compound	space group	case	experimental value	functional	remark	result
rhombohedral TaHfSi2	R-3m, rhombohedral	(11-20) slab, 5.5-Å-thick slab	-	GGA-PBE	-	density of states within about 0.2 eV of the Fermi energy 0.660 states/eV per atom
HfTi5N6	C2/m	(100) surface, 13.5 Å film	-	DFT-LDA	-	surface energy 3.21 J m-2
rhombohedral GaIn4P5	R3m, rhombohedral	Si_P defect (site 4 of 5), doped with 20% silicon	undoped Ga0.2In0.8P (alloy, F-43m): band gap 1.54 eV (single crystal, 300 K, direct, absorption)	PBE+D3	-	calculated widest gap in the density of states around EF 0.210 eV; calculated energy gap between occupied and unoccupied states 0.000 eV
orthorhombic Cd2SeS	Pmn2_1, orthorhombic	(100) slab, 4.3-Å-thick slab	-	AM05	-	calculated electronic band gap 2.29 eV
orthorhombic Hf3SiO8	Cmmm, orthorhombic	(100) slab, 9.9-Å-thick slab	-	MACE-MPA-0 (machine-learned potential)	-	surface energy 1.06 J m-2
trigonal Cd4S3Se	P3m1, trigonal	(11-20) slab, 6.4-Å-thick slab	-	AM05	-	electron affinity (EA) 3.87 eV
rhombohedral Cd5SSe2Te2	R3m, rhombohedral	-	-	GGA-PBE	without LO-TO splitting	highest phonon wavenumber at q = 0 (without LO–TO splitting) 257 cm^-1
tetragonal Cu2NbTi	P4mm, tetragonal	-	-	r2SCAN meta-GGA	-	density of states within about 0.2 eV of the Fermi energy 0.465 states/eV per atom; mean Fermi speed 3.833 10⁵ m/s
rhombohedral AlAg	R-3m, rhombohedral	(11-20) slab, 8.9-Å-thick slab	-	PW91	doubtful: it includes the strain energy of another functional's geometry	surface energy 0.81 J m-2
tetragonal In2Te5	I4/m, tetragonal	(100) slab, 12.0-Å-thick slab	-	GGA-PBEsol	-	surface energy 0.24 J m-2
tetragonal SrBaF4	P4/nmm, tetragonal	-	-	HSE06@PBE	-	calculated lowest direct band-gap energy E_dir 8.868 eV
orthorhombic HfSiO4	Cmmm, orthorhombic	(010) slab, 13.1-Å-thick slab	bulk HfSiO4 (amorphous): band gap 6.0 eV	HSE06@PBE	-	calculated electronic band gap 3.49 eV
tetragonal WZr2HfO8	P-4m2, tetragonal	-	-	r2SCAN+D3(BJ)	-	density of states within about 0.4 eV of the Fermi energy 0.284 states/eV per atom; ΔH_mix relative to Hf3WO8 (P-4m2) and Zr3WO8 (P-4m2) -0.528 meV per atom
Cd3Mg5S5Se3	Cm	-	-	GGA-PBE	doubtful	mh* (harmonic average over directions) 0.599 mₑ
Ru3Ga4	C2/m	(001) surface, 4.8 Å film	-	GGA-PBEsol	-	density of states within about 0.2 eV of the Fermi energy 1.210 states/eV per atom
monoclinic Pt2HfSSe5	Cm, monoclinic	two-dimensional (2D) nanosheet, 2 monolayers	-	PET-OMat-S+D3(BJ) (machine-learned potential)	doubtful: the cells may differ in a second way, such as a distortion that only some of them made, so their differences needn't come from the stated change	cleavage energy 0.49 J m-2
rhombohedral Pb3Si2GeCl18	R32, rhombohedral	-	-	PBE+D3(BJ)	doubtful: the cell and its end members may not have kept one structure	ΔH_mix relative to PbGeCl6 (P312) and PbSiCl6 (P312) -0.016 meV per atom
triclinic Ge2Si5	P1, triclinic	Ge_Si× defect (site 9 of 10), supercell size: 28 atoms, chemical potential limit: Si-rich	-	GGA-PBE	doubtful: it includes the strain energy of another functional's geometry	formation energy E_f -0.01 eV
S phase (Al2CuMg)	-	(001) slab, 10.6-Å-thick slab	-	PET-OMat-S (machine-learned potential)	-	surface energy 1.36 J m-2
trigonal Ga2NAs	P3m1, trigonal	-	-	DFT-LDA	-	density of states within about 0.2 eV of the Fermi energy 0.138 states/eV per atom
Hf2Te3S3	-	V_Hf× defect (site 1 of 2) in a sheet, 32-atom cell, chemical potentials of the pure elements	-	r2SCAN meta-GGA	doubtful: it includes the strain energy of another functional's geometry	formation energy E_f 4.54 eV
Heusler Ni2MnSb	-	(110) slab, 8.4-Å-thick slab	-	DFT-LDA	-	work function Φ 4.45 eV
tetragonal SnIn2Ag3	P4/mmm, tetragonal	Li_Ag defect (next to 4 Ag and 8 In), doped with 16.7% lithium	-	r2SCAN meta-GGA	-	density of states within about 0.4 eV of the Fermi energy 0.310 states/eV per atom
monoclinic NiPdGeSi	P2_1/m, monoclinic	(010) slab, 6.9-Å-thick slab	-	GGA-PBE	-	work function Φ 4.58 eV
zincblende BiGa	-	(110) slab, 17.9-Å-thick slab	-	PBE+D4	doubtful: it includes the strain energy of another functional's geometry	surface energy 0.55 J m-2
NbV5Sn2	P-4m2	-	-	DFT-LDA	doubtful: it includes the strain energy of another functional's geometry	ΔH_mix relative to V3Sn (Pm-3n) and Nb3Sn (Pm-3n) 22.65 meV per atom
tetragonal Sn3CSi12	I-4m2, tetragonal	-	-	PET-OMAD-S (machine-learned potential)	-	highest zone-center phonon frequency of the computed cell 500.3 cm^-1; ΔH_mix relative to SnSi3 (P-4m2) and CSi3 (P-4m2) 97.94 meV per atom
monoclinic Zr3Ti2HfN4	Cm, monoclinic	-	-	LAK	doubtful: it includes the strain energy of another functional's geometry	ΔH_mix relative to Hf3Zr3N4 (Cm) and Ti3Zr3N4 (Cm) 18.18 meV per atom
orthorhombic VTiO4	Cmmm, orthorhombic	-	-	r2SCAN+D3(BJ)-ATM	-	density of states within about 0.2 eV of the Fermi energy 0.440 states/eV per atom; near-EF spin polarization 100 %; largest local magnetic moment (spin contribution) 0.797 μB
zinc-blende TiC	F-43m	(110) surface, 6.7 Å film	TiC (Fm-3m): mean surface energy 1.19 J/m² (face)	GGA-PBEsol	doubtful: it includes the strain energy of another functional's geometry	surface energy 2.04 J m-2
corundum-type In2O3	R-3c	-	-	GGA-PBE	-	stiffness matrix element C44 55.49 GPa; VRH Poisson's ratio 0.326; polycrystalline longitudinal sound velocity 5.738 km s⁻¹; vt (polycrystal) 2.918 km s⁻¹; Debye temperature ΘD from the average sound velocity 411.5 K
hexagonal WNbTe4	P-6m2, hexagonal	Nb_Te× defect (next to 3 Nb), 24 atoms per supercell	-	rev-vdW-DF2	-	average nearest-neighbor outward relaxation at the defect site -0.146 angstrom; max. displacement of host atoms 0.237 angstrom